| Compound | Symmetry | Case | Functional | Remark | Result |
|---|---|---|---|---|---|
| fifth intermediate in the aqueous cleavage of the Ge-O bond of GeF3-OSi(OH)3 (a cluster model of a silicate of Ge) by H3PO4 | - | 3 further explicit waters, etchant at 1 mol/L, associative path; at this point: adduct | ωB97M-V/SMD//B3LYP-D4 | - | Wiberg bond order (WBO) of the germanium–oxygen bond to the leaving group 0.41; partial charge on the central Ge from IAO population analysis 1.82 e; IAO-derived partial atomic charge on the O being displaced -0.83 e |
| germanium monovacancy near the interface of Al2O3 with the (001) face of germanium | - | Al2O3 on the upper Ge(001) face, interface 1, 3.3 Å into the Ge, site with 4 Ge bonds, EF = E_VBM(Ge), μ from Ge | HSE | one site in one model; its rebonding leaves an atom further out short of a bond; not converged with the cell's size; not checked against measurements | ΔEf, charge state +1 2.16 eV |
| initially bare 4H-SiC(11-20), after adsorbing 11.2 F per nm² | - | reaction F(g) → F(surface), 1.07 nm² cell | HSE06//r2SCAN+rVV10 | r2SCAN+rVV10 missed its lab check on metals; a rebuilt layer, which a real surface needn't reach | avg. reaction energy, zero to current coverage -5.21 eV |
| amorphous 1:4:1 indium-gallium-zinc oxide | - | Ga atom (bonded to 5 O; to 4 O without the defect; 3.15 Å from the defect) at an O vacancy holding one H (charge -1; as H on metal; the missing O was bonded to 1 In and 3 Ga; nearest metals Ga at 1.8 Å, Ga at 2.0 Å, In at 2.5 Å, Ga at 2.5 Å and Ga at 3.1 Å) | LAK on r2SCAN geometries | such values missed their lab check; a learned potential made the glass; metals trap two of the electrons, and in HSE06 such forms are almost never as stable as charge +1 | nuclear quadrupole coupling constant C_Q of ⁷¹Ga 12.1 MHz |
| zinc-blende GaP | F-43m, #216 | O_{P}-Si_{Ga} pair, charge +1, spin 1/2, about Cs symmetry, nucleus: Si with 1 O at 1.64 Å and 3 P at 2.27 to 2.34 Å, part of the defect, 3.9 Å from the atom with the most spin | r2SCAN on HSE06 geometries | this charge is never the stable one; the isotropic part lacks core polarization | ²⁹Si a_iso -13.5 MHz; ²⁹Si anisotropic hyperfine parameter b (with A∥ = a + 2b) -2.42 MHz |
| an extra Au atom in amorphous TaN | - | relaxed from the largest voids, mean over sites | r²SCAN | not checked against measurements; a learned potential made the glass; an estimate, as the glass settled further at some sites | E_sol vs. bulk Au 1.00 eV |
| substrate-free HfO2 film with a thickness of 10 cation layers, cut parallel to the (111) plane of the polar Pca21 crystal | - | polarization along c, 1 OH⁻ adsorbed on the positive surface and 1 H⁺ on the negative surface per 45 Å² cell | r2SCAN+rVV10 | not checked against measurements; sensitive to the arrangement of H | vacuum level difference between the polar faces (positive minus negative) 0.84 eV; IE shift vs. bare film (from bulk Ev, avg. of both faces) -0.63 eV |
| amorphous In-Ga-O with In:Ga = 1:5 | - | Ga atom (bonded to 5 O; 2.52 Å from the defect) at interstitial H (charge +1; as a hydroxyl; nearest metals Ga at 2.4 Å, Ga at 2.5 Å, Ga at 2.6 Å, Ga at 3.0 Å and Ga at 3.4 Å) | HSE06 on r2SCAN geometries | such values missed their lab check; a learned potential made the glass | nuclear quadrupole coupling constant C_Q of ⁷¹Ga 28.5 MHz |
| beta-Ga2O3 | - | Mo_{Ga} defect, Ga(tetrahedral) site, defect charge +1, total spin moment 2 μB | HSE | - | minimum principal value of the onsite force-constant tensor Φii of the molybdenum atom 19.8 eV/Å²; Mo self-force constant in the principal direction of intermediate stiffness 27.1 eV/Å²; maximum principal value of the onsite force-constant tensor Φii of the molybdenum atom 35.5 eV/Å² |
| alpha-quartz GeO2 | P3121, #152 | Hf_{Ge}-P_{Ge} pair, q = +1 | r²SCAN | such values missed their lab check | initial-state ΔEB(O 1s) w.r.t. perfect crystal (one atom at r = 2.9 Å from defect center, higher-valued of 2 site types at this r) 1.47 eV; initial-state O 1s BE shift vs. pristine bulk (one atom, 3.2 Å from defect center) 0.04 eV; initial-state Ge 2p BE shift vs. pristine bulk (one atom, 3.4 Å from defect center) 1.06 eV; initial-state ΔEB(Ge 2p), defective minus perfect crystal, for a single atom 3.8 Å from the defect centre (lower signed value of 2 site types there) 0.37 eV; initial-state ΔEB(Ge 2p) w.r.t. perfect crystal (one atom at r = 3.8 Å from defect center, higher-valued of 2 site types at this r) 0.93 eV; initial-state Ge 2p BE shift vs. pristine bulk (one atom, 4.1 Å from defect center) 0.34 eV |
| 1T-HfS2 | P-3m1 | interstitial Au | DD-RSH-CAM | a lower state may be missing; a charge may not be stable; this method missed its lab check on levels | zero-phonon line for electron capture in charge state +2 1.58 eV; Franck-Condon shift dFC for capture of an electron by a center of charge +2 0.40 eV; mean phonon energy Eph for capture of an electron by the +2 charge state 31 meV; classical barrier for electron capture by multiphonon emission at a center of charge +2 0.86 eV; peak photon energy emitted if electron capture by the +2 charge state is radiative 1.18 eV; 300 K emission peak width (FWHM) for capture of a CBM electron by the +2 charge state 0.36 eV |
| Mo | Im-3m, #229 | Ru_Mo-H_i pair, 108-atom host supercell | PBEsol on rescaled r2SCAN geometries | not checked against measurements | binding energy of the lowest-energy configuration found (positive = attractive) 0.126 eV |
| aqueous-phase deprotonation step [Au(C5H7O2)(H2O)] → [Au(C5H7O2)(OH)]⁻ + H⁺ | - | ligand, in any protonation state: acetylacetonate | ωB97M-V/SMD//B3LYP-D4 with no outer waters and a literature proton hydration energy | this method missed its lab check; the method's mean absolute error on like measurements is 4.1 log units | −log Ka at 25 °C 6.9; standard reaction Gibbs energy at 25 °C 39.6 kJ mol⁻¹ |
| Ru(acac)3 adsorbed on Ru(10-15) precovered with 1.2 acac per nm² | - | 1.69 nm² cell, acac: acetylacetonate | RPBE//rev-vdW-DF2 | the same calculation in rev-vdW-DF2 missed its lab check on clean surfaces | ΔE_ads (negative for stable adsorption) 1.19 eV; adsorption energy relative to that on the clean surface (positive = destabilized) 2.64 eV |
| hydroxylated bixbyite In2O3(111), with 3.4 bridging OH per nm² | - | reaction O-H* + Sn(tBu)(NMe2)3 → O-Sn(tBu)(NMe2)2* + HNMe2 (first ligand exchange), 1.78 nm² cell | rev-vdW-DF2//r2SCAN+rVV10 | not checked against measurements | pre-reaction adsorption energy, negative when bound -1.28 eV; net reaction energy including product desorption, from separated reactants to separated products -0.86 eV; ΔE_rxn from the separated reactants to the separated products, at the most favourable site found -1.63 eV; energy of the adsorbed products relative to the separated reactants, before desorption -1.54 eV; E_des of the gaseous product 0.68 eV |
| solid Be4(NO3)6O | - | molecular crystal, space group Pa-3, 8 formula units per primitive cell | rev-vdW-DF2 | this method missed its lab check on differences between like compounds; melting and decomposition are ignored; this functional's sublimation energies depend on the pseudopotentials | log10 of the vapor pressure in Pa at 25 °C -3.3; log10 of the vapor pressure in Pa at 75 °C -0.3; log10 of the vapor pressure in Pa at 125 °C 1.9; log10 of the vapor pressure in Pa at 175 °C 3.6; sublimation temperature at 1 Torr vapor pressure 404 K |
| missing Al atom near the interface of an Al2O3 film on Al0.25Ga0.75N(0001) | - | depth 3.4 Å in Al0.25Ga0.75N, interface 1 = Ga-polar (0001) Al0.25Ga0.75N meeting Al2O3, 4 N nearest neighbours | TASK | one site in one model; a broken-symmetry spin state; the same calculation in HSE06 missed its lab check | disproportionation energy U_eff for 2 D^q → D^(q+1) + D^(q−1), q = 0 0.70 eV |
| F-for-O substitution in amorphous Ga-Zn oxide with 1 Ga to every 2 Zn | - | on O site, pre-defect bond distances 1.89 Å to Ga and 1.96/2.01/2.02 Å to Zn | HSE | a learned potential made the glass; not checked against measurements; one site in one model | Fermi level, counted upwards from the conduction band minimum, at which the ion takes two electrons and parts into a neutral O vacancy and a distant ion (charge +1) 0.35 eV |
| pre-reactive complex of the gas-phase protonolysis reaction ZnCl2 + CH3CH(CH3)OH -> Zn(CH3CH(CH3)O)Cl + HCl | - | total electron spin 0 | ωB97X-D3(BJ) | - | H-Cl internuclear distance for the bond formed in going from reactants to products 3.08 Å; Mayer bond order of the H–Cl bond formed in the reaction 0.00 |
| Hf on Si's site near the interface of Hf0.5Zr0.5O2/SiO2 on Si(001) | - | 1.5 Å into the amorphous SiO2 from interface 2, the first interface of SiO2 with Hf0.5Zr0.5O2, at a site bonded to 4 O, Fermi level at the VBM of Si, against hcp Hf and Si | r²SCAN | one site in one model; not checked against measurements | ΔEf, charge state 0 -1.12 eV |
| diamond(111), with one H on each top C atom, after adsorbing 13.7 H per nm² | - | reaction H(g) → H(surface), lateral cell area of 0.88 nm² | rev-vdW-DF2//r2SCAN+rVV10 | r2SCAN+rVV10 missed its lab check on metals; a rebuilt layer, which a real surface needn't reach | avg. reaction energy, zero to current coverage -2.22 eV |
| C-type Y2O3 | - | Zn_{Y} defect, at the Y site with 6 O neighbors (average distance 2.28 Å), spin moment 1 μB in the -2 charge state and 0 μB in the -3 charge state | HISS | it has rearranged away from the named sites; one charge is never the lowest (negative U); this method missed its lab check | triple acceptor level (−2/−3) above Ev 5.91 eV; triple acceptor level (−2/−3) below Ec 0.51 eV |
| wurtzite AlN | - | Li_{Al}-V_{N} pair, charge 0, spin 1/2, about Cs symmetry, nucleus: N with 4 Al at 1.85 to 1.91 Å, 1.85 Å from the atom with the most spin, mean of 2 alike, the higher in isotropic coupling's size of 2 such | HSE | - | atomic p spin population ρp (PAW sphere) 0.019 electrons |
| perovskite-type CaTiO3 in which lead replaces 2 of the calcium atoms in 8 formula units | - | P42mc, one SQS, σij = 0 | r2SCAN+rVV10 | not checked against measurements | O contribution to the valence band maximum 0.73; Pb contribution to the valence band maximum 0.23; titanium character of the conduction-band-edge states 0.95 |